First-principles data

We ran GGA-PBEsol on Zr substituting for Nb in TaNb2Mo5 in I4/mmm (1 in 8) and found that its density of states N(E) averaged over approximately E<sub>F</sub> ± 0.4 eV is 0.603 states/eV per atom. When Sb replacing Zn (site 2 of 2) in tarbuttite (HZn<sub>2</sub>PO<sub>5</sub>) (12.5% Sb) is calculated with HSE06@PBE, the computed largest gap near E<sub>F</sub> is 2.344 eV, the computed gap between the highest occupied and lowest unoccupied levels is 1.795 eV, the net spin magnetisation per cell is 1 μB and the largest single-site spin moment (m<sub>max</sub>) is 0.322 μB.